Simulation summary

Formula, System, Functional, Remark, Result
Si0.5Ge0.5(100)-(2×1) with one Cl per dimer atom, "etch step (*Ge)2SiCl2 + Cl(g) → (*Ge)SiCl3 + *Ge• (Cl• breaking the Si-Ge back bond, from the Si side; once the site has reacted with 1 Cl2), initial bond lengths at one Si site: Si–Cl 2.03 and 2.09 Å, Si–Ge 2.37 and 2.43 Å, cell area 1.22 nm²", rev-vdW-DF2//r²SCAN+rVV10, r2SCAN+rVV10 missed its lab check on barriers; a higher saddle may lie on the way; includes the strain of a crowded layer; one random arrangement of the alloy; semilocal DFT tends to lower or remove radicals' barriers; the path was followed in a higher electronic state; the saddle covers only a later part of the step; the saddle covers only part of the step; the saddle may be that of another motion, "reverse activation barrier, E_a,rev 2.07 eV"
amorphous Si3N4 functionalized with NH2 (4.3/nm²) and NH (4.3/nm²), "etch step (*N)3SiF + HF(g) → (*N)2SiF2 + *NH (HF breaking the Si-N back bond, with a neighbouring group of the surface as the proton's relay), central Si with r(Si–F) = 1.61 Å and r(Si–N) = 1.74, 1.74, 1.75 Å before reaction, scissile bond 1.74 Å, A_cell = 1.16 nm²", rev-vdW-DF2//r²SCAN+rVV10, "r2SCAN+rVV10 missed its lab check on barriers; a higher saddle may lie on the way; its edge-sharing tetrahedra may be unusually reactive; one patch of a glass that a learned potential made; one site of one small amorphous model; the saddle covers only a later part of the step; the saddle covers only part of the step; the surface is metastable, as it has a lower form", reverse activation barrier 2.17 eV
low-cristobalite SiO2(101) with 4.9 single silanol groups per square nanometre, "reaction O-H* + V(NEtMe)4 → O-V(NEtMe)3* + HNEtMe (first ligand exchange), slab model with a 1.63 nm² lateral cell", rev-vdW-DF2//r²SCAN+rVV10, r2SCAN+rVV10 missed its lab check on barriers; a barrierless path may exist; a higher saddle may lie on the way; other bonds change too; the saddle covers only a later part of the step; the saddle covers only part of the step, "E_a,rev (from adsorbed products) 0.71 eV"
N vacancy close to the GaN(0001)/HfO2 interface, "1.5 Å into the GaN from interface 1, the Ga face, (0001), of GaN against HfO2, total charge +2, reaction: H in the N vacancy → the vacancy + H on a nearby anion", HSE06, one path at one site in one model; an end point may not be fully relaxed; the products have a lower arrangement; not checked against measurements, reverse energy barrier 0.84 eV